DFT results

aqueous conversion of [Cu(HO2)2(H2O)3] (square pyramidal, doublet, ligand bound by 2 O, protonated at O ×2) to [Cu(HO2)2(H2O)2] (square planar, doublet, ligand bound by 2 O, protonated at O ×2), balanced by liquid water; ligand, in any protonation state: peroxide
functional: r²SCAN-D4/SMD//B3LYP-D4 with no outer waters
remark: not checked against measurements
standard free energy change ΔG° at 25 °C: -0.4 kJ/mol

the aqueous conversion of [SbCl4(H2O)]⁻ (square pyramidal, singlet) to [SbCl4]⁻ (seesaw, singlet), balanced by liquid water
functional: ωB97M-V/SMD//B3LYP-D4 with 12 explicit outer waters and a learned potential's vibrations
remark: not checked against measurements; unsure by about 10 kJ/mol
standard free energy change ΔG° at 25 °C: 8.0 kJ/mol

aqueous conversion of [PbCl2(H2O)] (trigonal pyramidal, singlet) to [PbCl2] (bent, singlet), mass-balanced with liquid-phase water
functional: ωB97M-V/SMD//B3LYP-D4 with no outer waters
remark: not checked against measurements
standard free energy change ΔG° at 25 °C: 9.4 kJ/mol

aqueous conversion of [Ge(C3H3O4)(OH)3] (tetrahedral, singlet, ligand bound by 1 carboxyl O, protonated at carboxyl O) to [Ge(C3H2O4)(OH)2(H2O)2] (octahedral, singlet, ligand bound by 2 carboxyl O), balanced by liquid water; ligand, in any protonation state: malonate
functional: r²SCAN-D4/SMD//B3LYP-D4 with no outer waters
remark: not checked against measurements
standard free energy change ΔG° at 25 °C: 15.7 kJ/mol

aqueous conversion of [Hf(C3H4O3)(OH)2(H2O)3] (pentagonal bipyramidal, singlet, ligand bound by 1 alcohol O and 1 carboxyl O) to [Hf(C3H4O3)(OH)2(H2O)2] (octahedral, singlet, ligand bound by 1 alcohol O and 1 carboxyl O), balanced by liquid water; ligand, in any protonation state: L-lactate
functional: ωB97M-V/SMD//B3LYP-D4 with no outer waters
remark: not checked against measurements
standard free energy change ΔG° at 25 °C: -12.9 kJ/mol

aqueous conversion of [Sb(NO3)(OH)2(H2O)2] (distorted square pyramidal, singlet, ligand bound by 1 O) to [Sb(NO3)(OH)2(H2O)] (seesaw, singlet, ligand bound by 1 O), balanced by liquid water; ligand, in any protonation state: nitrate
functional: LC-ωPBE-D3(BJ)/SMD//B3LYP-D4 with no outer waters
remark: not checked against measurements
standard free energy change ΔG° at 25 °C: -23.9 kJ/mol

aqueous conversion of [V(OH)3(H2O)3] (octahedral, triplet) to [V(OH)3(H2O)2] (trigonal bipyramidal, triplet), mass-balanced with liquid-phase water
functional: ωB97M-V/SMD//B3LYP-D4 with 12 explicit outer waters and a learned potential's vibrations
remark: not checked against measurements; unsure by about 10 kJ/mol
standard free energy change ΔG° at 25 °C: 19.0 kJ/mol

aqueous conversion of [Zn(C2H7NO)(H2O)4]²⁺ (octahedral, singlet, ligand bound by 1 alcohol OH and 1 amine N, protonated at coordinated alcohol O) to [Zn(C2H7NO)(H2O)3]²⁺ (trigonal bipyramidal, singlet, ligand bound by 1 alcohol OH and 1 amine N, protonated at coordinated alcohol O), balanced by liquid water; ligand, in any protonation state: ethanolamine
functional: PBE0-D3(BJ)/SMD//B3LYP-D4 with no outer waters
remark: not checked against measurements
standard free energy change ΔG° at 25 °C: 6.0 kJ/mol

aqueous conversion of [Cu(C2O4)(H2O)]⁻ (distorted T-shaped, singlet, ligand bound by 2 carboxyl O) to [Cu(C2O4)(H2O)2]⁻ (tetrahedral, singlet, ligand bound by 2 carboxyl O), balanced by liquid water; ligand, in any protonation state: oxalate
functional: r²SCAN-D4/SMD//B3LYP-D4 with no outer waters
remark: not checked against measurements
standard free energy change ΔG° at 25 °C: 12.4 kJ/mol

coordination change from octahedral [HfCl(OH)4(H2O)]⁻ to trigonal bipyramidal [HfCl(OH)4]⁻ in aqueous medium (spin multiplicity 1 for both), mass-balanced with liquid-phase water
functional: LC-ωPBE-D3(BJ)/SMD//B3LYP-D4 with no outer waters
remark: not checked against measurements
standard free energy change ΔG° at 25 °C: 5.7 kJ/mol

aqueous conversion of [InCl2(H2O)4]⁺ (octahedral, singlet) to [InCl2(H2O)5]⁺ (pentagonal bipyramidal, singlet), mass-balanced with liquid-phase water
functional: ωB97M-V/SMD//B3LYP-D4 with 12 explicit outer waters and a learned potential's vibrations
remark: not checked against measurements; unsure by about 10 kJ/mol
standard free energy change ΔG° at 25 °C: 36.0 kJ/mol

aqueous conversion of [Cu(C2H7NO)2(H2O)2]²⁺ (octahedral, doublet, ligand bound by 2 alcohol OH and 2 amine N, protonated at coordinated alcohol O ×2) to [Cu(C2H7NO)2(H2O)3]²⁺ (octahedral, doublet, ligand bound by 1 alcohol OH and 2 amine N, protonated at alcohol O and coordinated alcohol O), balanced by liquid water; ligand, in any protonation state: ethanolamine
functional: PBE0-D3(BJ)/SMD//B3LYP-D4 with no outer waters
remark: not checked against measurements
standard free energy change ΔG° at 25 °C: 12.4 kJ/mol

the aqueous conversion of [MoF2(OH)2(H2O)2] (distorted octahedral, triplet) to [MoOF2(H2O)3] (octahedral, singlet), balanced by liquid water
functional: LC-ωPBE-D3(BJ)/SMD//B3LYP-D4 with no outer waters
remark: not checked against measurements
standard free energy change ΔG° at 25 °C: 49.6 kJ/mol

the aqueous conversion of [Co(HPO4)(H2O)5] (octahedral, quartet, ligand bound by 1 phosphoryl O, protonated at phosphoryl O) to [Co(HPO4)(H2O)4] (square pyramidal, quartet, ligand bound by 1 phosphoryl O, protonated at phosphoryl O), balanced by liquid water; ligand, in any protonation state: phosphate
functional: PBE0-D3(BJ)/SMD//B3LYP-D4 with no outer waters
remark: not checked against measurements; a structure keeps a stray imaginary mode
standard free energy change ΔG° at 25 °C: 13.6 kJ/mol

aqueous conversion of [Hf(OH)3(H2O)4]⁺ (pentagonal bipyramidal, singlet) to [Hf(OH)3(H2O)3]⁺ (octahedral, singlet), mass-balanced with liquid-phase water
functional: ωB97M-V/SMD//B3LYP-D4 with 12 explicit outer waters and a learned potential's vibrations
remark: not checked against measurements; unsure by about 10 kJ/mol
standard free energy change ΔG° at 25 °C: 6.0 kJ/mol

aqueous conversion of [Fe(C2H2N3)(H2O)5]⁺ (octahedral, quintet, ligand bound by 1 ring N) to [Fe(C2H3N3)(OH)(H2O)3]⁺ (trigonal bipyramidal, quintet, ligand bound by 1 ring N, protonated at ring N), balanced by liquid water; ligand, in any protonation state: 1,2,4-triazole
functional: ωB97M-V/SMD//B3LYP-D4 with no outer waters
remark: not checked against measurements
standard free energy change ΔG° at 25 °C: 14.7 kJ/mol